α-cristobalite SiO₂(101) surface with 4.9 single silanol groups per nm², band of the Si-O stretch of OH bonded to Si (mixed with the motion of the slab's own bonds; 5 modes per cell) at the reacting site after the step O-SiMe3* + Si2Cl6 → O-Si(SiCl3)Cl2* + SiMe3Cl (earlier: SiMe3(NMe2) binds at O-H and loses NMe2 as HNMe2; SiCl3 = trichlorosilyl), cell covering 1.6 square nanometres by r2SCAN+rVV10 (remark: not checked against measurements; the product may have lower forms) -> IR band intensity per simulation cell (electric field along the surface normal) 140 km/mol